First-principles data

A 2D slab of MoSSe was studied in GLLB-SC, where its electron band mass equals 0.47 m_e.